Calculations on the reaction O-H* + Ru(EtCp)2 → O-Ru(EtCp)* + EtCpH (Ru(EtCp)2 = bis(ethylcyclopentadienyl)ruthenium) at a full inhibitor layer of (dimethylamino)trimethylsilane (bound by SiMe3(NMe2) + H* → SiC3H9* + C2H7N; 2.5 per nm²), less one molecule per cell, on hydroxylated SiO2(101) in the α-cristobalite phase with 4.9 single (Q³) silanol sites per nm² (1.63 nm² supercell, gas pressure 10 Pa) with transition-state theory on r2SCAN+rVV10 (remark: not checked against measurements; from a constrained structure, not a true saddle; with estimated vibrations) yield an Arrhenius activation energy of the reaction from the adsorbed state at 250 °C of 2.42 eV, a log10 of the first-order pre-exponential factor for reaction of the adsorbed species in s⁻¹ at 250 °C of 11.1, a log10 of the rate constant from the adsorbed state in s⁻¹ at 250 °C of -12.2, a log10 of the backward rate constant (s⁻¹) at 250 °C of 4.4 and a log10 of the reaction probability at 250 °C of -23.4.